Simulation summary

According to DFT-HSE06, LiCa2Ge3 in Pnnm, no. 58 (DFT-r2SCAN optimised structure, c0 < a0 < b0) has a ballistic conductance per area (across the (001) plane) of 0.305 ×10¹⁵ S/m², a ballistic conductance per area (across the (100) plane) of 0.120 ×10¹⁵ S/m², a ballistic conductance per area (across the (010) plane) of 0.0409 ×10¹⁵ S/m², a ballistic conductance per area (across the (110) plane) of 0.0915 ×10¹⁵ S/m², a ballistic conductance per area (across the (101) plane) of 0.286 ×10¹⁵ S/m² and a ballistic conductance per area (across the (011) plane) of 0.284 ×10¹⁵ S/m².
According to HSE06 + transition-state theory with a kT/h prefactor, regular Zn-O bonding site near the all-amorphous interface of Al2O3 on In3GaZn2O8 (0.6 Å into the amorphous In3GaZn2O8 from interface 2, total charge 0, reaction: Zn-O + H2 → Zn-H + H-O) (remark: one path at one site in one model; may include a change elsewhere in the stack; not checked against measurements) has a log10 of the zero-point-corrected reverse rate per second (at 125 °C) of -1.2 and a log10 of the zero-point-corrected reverse rate per second (at 400 °C) of 4.8.
At the unimolecular rate theory on ωB97M-V//PBE0-D3(BJ) level, gaseous TaCp(CO)4 (10 Pa in 100 Pa of N2) (remark: this method missed its lab check on main-group rates; the fastest channel needs a change of spin, so may be far slower; a ground state's spin is unsure) shows a log10 of an upper bound on the total one-step unimolecular decomposition rate in s⁻¹ (100 °C) of -6.0, a log10 of an upper bound on the total one-step unimolecular decomposition rate in s⁻¹ (200 °C) of -0.8, a log10 of an upper bound on the total one-step unimolecular decomposition rate in s⁻¹ (300 °C) of 2.6, a log10 of an upper bound on the total one-step unimolecular decomposition rate in s⁻¹ (400 °C) of 4.9 and a temperature at which an upper bound on the total one-step unimolecular decomposition rate reaches 0.01 s⁻¹ of 175 °C.
At the transition-state theory on PBE0-D3(BJ) on r²SCAN+rVV10 geometries level, one CO2 molecule in low-density SiO2 glass (remark: not checked against measurements; the glass is a bond-switching model; may hold only below about 10^4 Pa; uncertain by an order of magnitude or more; a real film may be far more permeable; in some cells what the saddle joins is unconfirmed, or a lower path may be missing, or the top is approximate, as no saddle converged, or one of the path's saddles is unconfirmed, so the barrier may be too low) shows a log10 of the permeability in mol/(m s Pa) (dilute gas, 25 °C, median over 5 cells) of -12.2.
At the DFT-r2SCAN level, an O atom (bonded to 2 In and 2 Zn at 1.92 to 2.14 Å) in amorphous indium gallium zinc oxide with an atomic ratio of In:Ga:Zn = 1:3:2 (quenched sample no. 7, free of defects) (remark: such values missed their lab check; a learned potential made the glass) shows a quadrupole coupling C_Q of ¹⁷O of 2.84 MHz and a field-gradient asymmetry η of 0.68.
According to ωB97M-V//ωB97X-D3(BJ), the gas-phase insertion reaction of SiF2 with In(CH3)3 giving In(SiF2CH3)(CH3)2 has a reaction enthalpy at 298 K of -167.6 kJ/mol, a Gibbs energy of reaction at 100 °C and 1 bar of -108.2 kJ/mol, a Gibbs energy of reaction at 200 °C and 1 bar of -91.9 kJ/mol, a Gibbs energy of reaction at 300 °C and 1 bar of -75.7 kJ/mol and a Gibbs energy of reaction at 400 °C and 1 bar of -59.6 kJ/mol.
At the r²SCAN-D4//ωB97X-D3(BJ) level, the gas-phase dissociative electron attachment e⁻ + Ga(iPr)3 → Ga(iPr)2 + iPr⁻ (remark: not checked against measurements) shows a thermochemical threshold energy at 0 K of 2.88 eV.
According to B3LYP-D4/C-PCM with no outer waters, aqueous [Zn(C6H5O3)(H2O)4]⁺ (octahedral, singlet, ligand bound by 1 carbonyl O and 1 phenolic O; ligand, in any protonation state: maltolate) has a bond length from Zn to the ligand's phenolic O of 2.029 Å, a bond length from Zn to the ligand's carbonyl O of 2.094 Å, a shortest bond length from Zn to water of 2.129 Å and a longest bond length from Zn to water of 2.195 Å.
According to r²SCAN+rVV10, HfCl4 adsorbed on bare amorphous InGaZnO4 (coverage 0.86 per nm², intact) (remark: one small patch, and a learned potential made the glass) has a net Bader charge on the adsorbate of 0.03 e and a vacuum level shift on adsorption of 0.40 eV.
According to PBE0-D3(BJ)//ωB97X-D3(BJ), gaseous ReF2 (name: rhenium difluoride) has an electronic energy of the quartet relative to the sextet of 0.58 eV.
According to r²SCAN-D4//ωB97X-D3(BJ), the gas-phase electron-impact dissociative ionization e + RhH(CO) → RhH⁺ + CO + 2e (remark: not checked against measurements) has a thermochemical threshold energy at 0 K of 11.08 eV.
At the r²SCAN+rVV10 level, atomic Cl adsorbed on bare NiO(100) (coverage 0.73 per nm²) (remark: no Hubbard U) shows a shortest bond from adsorbate Cl to surface Ni of 2.25 Å.